Calculated properties

Within r2SCAN meta-GGA, the (101) surface of La2Ir3Sb4 (Pnma) (ending in La over La and Sb and, on the other side, ending in La over Ir) is found to have a γ_avg of 1.13 J/m2 and a directionally averaged mean tensile surface stress f of 0.9 N/m.
Within HSE06 hybrid DFT, the (101) facet of tetragonal Cl5CsPb2 (terminated by a half layer of Cl, with Cl and Pb beneath, from the bulk band edges) is found to have a CBM depth below vacuum of 2.62 eV.
C replacing O (C_{O}) in beta-boron trioxide (on the 8b lattice site at 0.21, 0.13, 0.35) was studied in r2SCAN with HSE06 band edges (remark: further charges may be stable), where its ZPL (h⁺ capture at q = -2) equals 6.80 eV, its reorganisation energy λ for hole capture by a centre of charge -2 equals 1.22 eV, its average phonon energy ⟨ħω⟩ for hole trapping at a defect of charge -2 equals 141 meV, its lower bound on the Huang–Rhys factor S for hole capture in charge state -2 equals 8.6, its classical hole capture barrier from the configuration coordinate diagram (initial charge -2) equals 6.38 eV and its PL peak position for radiative hole capture by the -2 charge state equals 5.58 eV.
Within r2SCAN meta-GGA, the (110) facet of AgNi4Zr (F-43m) (terminated by a half layer of Ni, with ZrNi2Ag beneath) is found to have a mean in-plane tensile surface stress of 1.9 N/m.
The complex formed by Ta replacing Hf and a Zr-site vacancy (Ta_{Hf}–V_{Zr}) in ordered Hf0.5Zr0.5O2 (Pc) (ordered alloy phase) was studied in HSE06 hybrid DFT (remark: Ta_Hf–v_Zr can rearrange into a lower defect; v_Zr can rearrange into a lower defect), where its binding energy of the complex for EF at midgap (energy cost of separating the pair) equals 0.95 eV.
Within r2SCAN+rVV10, C12H8FeN4S2 (C2/c) is found to have a geometric thickness of one layer (without vdW radii) of 4.06 Å, an interlayer distance in the bulk crystal of 5.05 Å and a closest interlayer contact distance of 2.63 Å.
Within HSE06 hybrid DFT, the (010) facet of CrMnO6Y2 (P21/c) (terminated by 2 O, with Y, pattern: 2 of 2 that end so beneath, from the bulk band edges) is found to have a CBM depth below vacuum of 3.44 eV.
Within r2SCAN meta-GGA, the (110) facet of N5Y4Zr (I4/m) (Y-terminated, with N beneath) is found to have a mean in-plane tensile surface stress of 1.3 N/m.
Within r2SCAN+rVV10, the (110) facet of vacancy-ordered double perovskite cesium tellurium chloride (Fm-3m) (terminated by a half layer of Cl, with Cs2TeCl2 beneath) is found to have a surface formation energy of 0.20 J/m2.
Within r2SCAN meta-GGA, the (100) facet of Ru3Si (P4/mmm) (terminated by Si (out of RuSi), with 2 Ru beneath and, on the other side, terminated by Ru (out of RuSi), with 2 Ru beneath) is found to have a γ_avg of 2.89 J/m2 and a directionally averaged mean tensile surface stress f of 3.5 N/m.
AsBiO5Ti (P-1) was studied in r2SCAN+rVV10, where its exfoliation energy equals 18.8 meV/Å^2, its exfoliation energy E_exf equals 38 meV/atom and its ionisation energy of the monolayer equals 6.28 eV.
Within r2SCAN meta-GGA, the (013) facet of Cu2F8Zr (I222) (F-terminated, with F and F beneath, from the bulk band edges) is found to have an ionization potential (IP) of 8.74 eV.
Within r2SCAN meta-GGA, the (100) surface of Li3PS4 (Pmn21) (ending in Li over S) is found to have a height of occupied surface states above the valence-band maximum (VBM) of 0.29 eV and a mean in-plane tensile surface stress of 0.3 N/m.
Within r2SCAN with HSE06 band edges, a Mg self-interstitial (Mg_{i}) in orthopyroxene magnesium metagermanate is found to have a no. of unpaired e⁻ (charge +2) of 0.00, a no. of unpaired e⁻ (charge +1) of 1 and a no. of unpaired e⁻ (charge 0) of 0.00.
Within r2SCAN+rVV10 with HSE06 band edges, Br replacing Se (Br_{Se}) in GePRb3Se7 (P-1) (Wyckoff position 2i (0.47, 0.48, 0.7), at the chemical potential limit that most favours the defect) is found to have a formation energy with the Fermi level at midgap of 0.92 eV.
Within DD-RSH-CAM, a N-on-Ge antisite (N_{Ge}) in gamma-germanium nitride (at (0.12, 0.12, 0.12), Wyckoff 8a) (remark: further charges may be stable) is found to have a trap level Et − Ev (1-/1+) of 2.20 eV, a trap depth Ec − Et (1-/1+) of 1.63 eV, a trap level Et − Ev (2-/1-) of 3.74 eV and a trap depth Ec − Et (2-/1-) of 0.09 eV.